HfTi3C2N2 (P4mm), Mn substituting for Ti (site 1 of 3), 1 in 12 / r2SCAN+rVV10 / substitution energy E_sub 2.97 eV
trigonal Nb2W2SeTe7 (#156), Bi_Te (site 6 of 7), 1 in every 21 substituted / rev-vdW-DF2 / substitution energy E_sub 1.34 eV
cubic Co3Ga (#225), Ni_Co (next to 8 Co), 1 in every 24 substituted / PET-OMat-S (machine-learned potential) / substitution energy E_sub -0.07 eV
triclinic W3ReSSe7 (#1), Sc_W (next to 2 S and 4 Se), 1 in every 6 substituted / r2SCAN+D3(BJ) (remark: doubtful: the cell's symmetry or starting geometry may have kept it from a lower structure) / substitution energy E_sub -1.19 eV